Simulation summary

Calculations on TaAg2Al2Ge (I4/mmm) (in the TaNi2Al2Ge lattice) with hybrid DFT (HSE06) yield a calculated band gap of 0.00 eV.
With GW (G₀W₀@HSE06), we obtain for TlGaCl6 (C2) a calculated band gap of 4.92 eV.